Computed values

At the DFT-HSE06 level, CoNi4 (I4/m) shows a magnetic moment per atom of 1.06 μB/atom.
According to PBEsol+SOC, the (110) tetragonal Fe2 Mn1 Ni1 surface (P4mm, #99) (3.4 Å slab) has a magnetic moment per atom of 2.48 μB/atom.
According to DFT-r2SCAN, the (001) orthorhombic YNiO3 surface (10.3 Å slab) has a magnetic moment per atom of 0.20 μB/atom.
According to HISS, rhombohedral Cl2 Co1 O8 (R-3, #148) has a magnetic moment per atom of 0.27 μB/atom.
At the HISS level, the (100) surface of CoPt2Ni4 (C2/m) (8.4 Å film) shows a magnetic moment per atom of 0.92 μB/atom.
At the WC level, the (11-20) rhombohedral Ag1 Al4 Co2 surface (R3m, #160) (5.6 Å slab) shows a magnetic moment per atom of 0.28 μB/atom.
At the DFT-r2SCAN level, Y2CoNi3Si2Ge2 (I212121) shows a magnetic moment per atom of 0.11 μB/atom.
According to TPSS, orthorhombic Ge3 Ir1 Mn2 Sc3 (Amm2, #38) has a magnetic moment per atom of 0.69 μB/atom.
According to DFT-PBEsol, the (100) tetragonal Mg4 Mn1 S1 Te4 surface (I-4, #82) (14.7 Å slab) has a magnetic moment per atom of 0.50 μB/atom.
According to rVV10, the (100) CuMoO4-III surface (13.9 Å slab) (remark: not the ground state) has a magnetic moment per atom of 0.15 μB/atom.
At the DFT-r2SCAN level, NiPSe3 (C2/m) (remark: not the ground state) shows a magnetic moment per atom of 0.40 μB/atom.
According to DFT-r2SCAN, the (110) cubic Al1 Co1 Ti1 V1 surface (F-43m, #216) (4.2 Å slab) has a magnetic moment per atom of 1.00 μB/atom.
According to r2SCAN+rVV10, the (110) tetragonal Co1 Cr1 V4 surface (P4/mmm, #123) (6.1 Å slab) (remark: doubtful) has a magnetic moment per atom of 0.09 μB/atom.
At the DFT-HSE06 level, the (010) orthorhombic Mn2 Rh3 Si1 surface (Cmmm, #65) (12.6 Å slab) shows a magnetic moment per atom of 1.61 μB/atom.
At the HLE17 level, the (001) monoclinic Ag6 Au2 Mn1 surface (C2/m, #12) (12.1 Å slab) shows a magnetic moment per atom of 0.51 μB/atom.
At the DFT-PBEsol level, the (100) tetragonal Cu1 Np1 O1 P1 surface (P4/nmm, #129) (7.4 Å slab) shows a magnetic moment per atom of 0.78 μB/atom.
At the TM level, the (100) tetragonal B2 Er1 Fe2 surface (I4/mmm, #139) (3.6 Å slab) shows a magnetic moment per atom of 1.34 μB/atom.
According to DFT-PBEsol, the (10-10) surface of HfCrP (P-62m) (5.7 Å film) has a magnetic moment per atom of 0.47 μB/atom.
According to DFT-PBEsol, the (11-20) surface of Fe3Co3Ni (R3m) (4.9 Å film) has a magnetic moment per atom of 2.00 μB/atom.
According to GAM, Ir2Co3Ag (Pmm2) has a magnetic moment per atom of 0.99 μB/atom.
At the DFT-r2SCAN level, the (110) cubic Cr1 H6 K2 Na1 surface (Fm-3m, #225) (5.7 Å slab) shows a magnetic moment per atom of 0.30 μB/atom.
According to DFT-r2SCAN, the (100) orthorhombic Co5 Ta1 surface (Cmmm, #65) (5.3 Å slab) has a magnetic moment per atom of 1.24 μB/atom.
According to DFT-PBEsol, the (101) surface of K2MnCl4Br2 (I4/mmm) (17.0 Å film) has a magnetic moment per atom of 0.33 μB/atom.
At the SCAN+rVV10 level, tetragonal Cl1 Nd1 Te1 (P4/nmm, #129) shows a magnetic moment per atom of 1.00 μB/atom.